inverse Heusler Mn2RuSi (F-43m), (110) surface, 8.1 Å film
functional: r2SCAN
remark: doubtful
WF: 4.67 eV

(100) Ni3Mo surface (Pmmn), t_film = 6.3 Å
functional: PBEsol
WF: 5.07 eV